Compound  Space group  Functional  Resistivity × MFP, worst axis [×10⁻¹⁶ Ω m²]
HfNbSe₄  P2/m, No. 10  r2SCAN+rVV10  177